RPBE//r2SCAN+rVV10 predicts that the reaction O-H* + Hf(MeCp)2Me(OMe) → O-Hf(MeCp)2Me* + MeOH (Hf(MeCp)2Me(OMe) = methoxo(methyl)bis(methylcyclopentadienyl)hafnium) on TiN(111), with a full layer of O in the places of the next N, and H on one O in three (1.62 nm² cell) (remark: not checked against measurements) has a reaction energy from the separated reactants to the adsorbed products of 1.59 eV, a reaction energy from the separated reactants to the separated products of 1.83 eV, an energy of the separated products relative to the separated reactants, with surface annealing of 1.63 eV and a desorption energy E_des of the gas-phase product of 0.24 eV.
rev-vdW-DF2//r2SCAN+rVV10 predicts that the reaction C2H5S* + H2 → C2H6S + H* at a full inhibitor layer of diethyl sulfide (bound by Et2S → C2H5S* + C2H5*; 2.5 per nm²) on bare Ru(0001) slab (cell footprint 1.57 nm²) (remark: r2SCAN+rVV10 missed its lab check on layers' densities and losses; a bond of the adsorbed molecule is much longer than in the gas; the reference surface relaxed to a lower form) has a ΔE‡ (from the adsorbed state) of 1.27 eV.